HSE03 run on Ca₂NiAuIn₄ (Amm2) finished: S-wave velocity of the polycrystalline material = 2.167 km/s, θD from elastic constants = 252.8 K
GGA-PBEsol run on Fe₂Ni₃Ag (P4/mmm) finished: S-wave velocity of the polycrystalline material = 2.858 km/s, θD from elastic constants = 419.8 K
HISS run on BaCa₃Si₈ (R32) finished: S-wave velocity of the polycrystalline material = 3.270 km/s, θD from elastic constants = 386.1 K
HSE run on VWIrPt (Pmmm) finished: S-wave velocity of the polycrystalline material = 3.225 km/s, θD from elastic constants = 439.9 K
GGA-PBEsol run on SnPbSi₂O₈ (Cmm2) finished: S-wave velocity of the polycrystalline material = 3.953 km/s, θD from elastic constants = 603.1 K
GGA-PBEsol run on BeZn₃SeTe₃ (Cm) finished: S-wave velocity of the polycrystalline material = 2.220 km/s, θD from elastic constants = 252.2 K
PET-OMat-S (machine-learned potential) run on Ag₂In₂Se₃S (C2) finished: S-wave velocity of the polycrystalline material = 1.672 km/s, θD from elastic constants = 184.5 K
LDA run on Ca₃SnTe₄ (Pm-3m) finished: S-wave velocity of the polycrystalline material = 2.247 km/s, θD from elastic constants = 238.1 K
r²SCAN run on WAlO₄ (P2₁/c) finished: S-wave velocity of the polycrystalline material = 3.870 km/s, θD from elastic constants = 594.7 K
LDA run on CsRbK4Te2H2 (I4/mmm) finished: S-wave velocity of the polycrystalline material = 1.902 km/s, θD from elastic constants = 201.9 K
PET-MAD-S 1.6 (machine-learned potential) run on InGa₃AsSb₃ (Pm) finished: S-wave velocity of the polycrystalline material = 2.240 km/s, θD from elastic constants = 241.8 K
GGA-PBEsol run on Hg₃STeSe (Cc) finished: S-wave velocity of the polycrystalline material = 1.345 km/s, θD from elastic constants = 146.4 K
MACE-MPA-0 (machine-learned potential) run on Ba₄SiGe₃O₁₂ (P1) finished: S-wave velocity of the polycrystalline material = 2.308 km/s, θD from elastic constants = 294.7 K
SevenNet-0 (machine-learned potential) run on MgGa2Te2Se2 (C2) finished: S-wave velocity of the polycrystalline material = 1.580 km/s, θD from elastic constants = 170.7 K
MACE-MPA-0+D3(BJ) (machine-learned potential) run on LaYAg2Te4 (P21) finished: S-wave velocity of the polycrystalline material = 1.765 km/s, θD from elastic constants = 188.9 K
r²SCAN run on Ga₃P₂Sb (Imm2) finished: S-wave velocity of the polycrystalline material = 3.188 km/s, θD from elastic constants = 370.7 K
GGA-PBEsol run on Y₃Fe₂Hg (P4/mmm) (remark: not the ground state) finished: S-wave velocity of the polycrystalline material = 1.857 km/s, θD from elastic constants = 226.2 K
GGA-PBEsol run on B4NP3 (P3m1) finished: S-wave velocity of the polycrystalline material = 6.767 km/s, θD from elastic constants = 1027 K
GGA-PBEsol run on AlIn₅P₆ (P-31m) finished: S-wave velocity of the polycrystalline material = 2.338 km/s, θD from elastic constants = 288.5 K
EAM (force field) run on TiFe3CoAu (R3m) finished: S-wave velocity of the polycrystalline material = 2.743 km/s, θD from elastic constants = 387.0 K
SevenNet-0 (machine-learned potential) run on Ba₂La₂O₂Se₂S (C2/m) finished: S-wave velocity of the polycrystalline material = 1.832 km/s, θD from elastic constants = 201.2 K
GGA-PBEsol run on Rb₃ScAl₂Sb₃H₃ (R3) finished: S-wave velocity of the polycrystalline material = 1.756 km/s, θD from elastic constants = 193.4 K
PET-OMAD-S (machine-learned potential) run on KYIn2I5Cl (P1) finished: S-wave velocity of the polycrystalline material = 0.843 km/s, θD from elastic constants = 81.44 K
GGA-PBEsol run on BaLaZnIn3 (P3m1) finished: S-wave velocity of the polycrystalline material = 2.051 km/s, θD from elastic constants = 220.4 K